| formula | space group | system | theory | remark | result |
|---|---|---|---|---|---|
| Ru2Rh | C2/c | under uniaxial strain of -2.4% in the [001] direction | PET-OMat-S (machine-learned potential) | - | average volume per atom 13.7 Å^3/atom |
| La3MnAl2O9 | P4/mmm | - | PET-OMat-S (machine-learned potential) | without LO-TO splitting | maximum zone-center phonon frequency (no LO-TO splitting) 692 cm⁻¹ |
| InAuSb2 | P-4m2 | - | DFT (PBE) | - | average volume per atom 33.6 Å^3/atom |
| Pt5SbSi | P4/mmm | - | DFT-LDA | - | ρ_calc 16.98 g/cm³; nearest-neighbor distance averaged over all atoms 2.533 Å; lattice parameter a 3.930 Å; c lattice constant 7.128 Å; mean bond length between the Sb site and its 12 nearest neighbours 2.856 Å |